DFT results

r2SCAN+rVV10//rev-vdW-DF2 predicts that the reaction Me-amd* + O* → CH3NC(CH2)NCH3* + OH* on Ru(10-11) (Me-amd: N,N'-dimethylacetamidinate) (remark: not checked against measurements) has a surface reaction energy ΔE, each adsorbate in its own cell of 0.37 eV. HSE06-D3(BJ)//r2SCAN+rVV10 gives the etch step *AlF3 + *O + HF(g) + H2O(g) → *AlF3-F + *O-H + H2O(g) (HF splitting its H-F bond over AlF3 and O, with H2O as the proton's relay) on fluorinated α-Al2O3(0001), with 15.3 bridging F per nm² (simulation cell of 1.37 nm²) (remark: a surface atom is also pulled from its site) a calculated HOMO–LUMO gap of the thin slab after the step (including surface states, any gaseous product removed) of 7.88 eV, a highest occupied energy level of the slab relative to vacuum after the reaction step and removal of any gaseous product of -9.55 eV and a lowest unoccupied energy level of the slab relative to vacuum after the reaction step and removal of any gaseous product of -1.67 eV. HSE06 hybrid DFT gives a ruthenium-for-hafnium substitution in monoclinic hafnia (P21/c) (charge -1, spin 1/2, about C1 symmetry, nucleus: Hf with 7 O at 2.04 to 2.24 Å, 3.15 Å from the atom with the most spin) (remark: hardly checked against measurements for such a metal; the isotropic part lacks core polarization) an isotropic hyperfine coupling constant of ¹⁷⁷Hf of 17.4 MHz and an axial part (A∥ − A_iso)/2 of the ¹⁷⁷Hf hyperfine tensor of 0.54 MHz. CCSD(T)//ωB97X-D3(BJ) gives the gas-phase dissociation As(vinyl)3 → As(vinyl)2 + C2H3 (remark: not checked against measurements) a bond dissociation energy (BDE) at 0 K of 2.90 eV.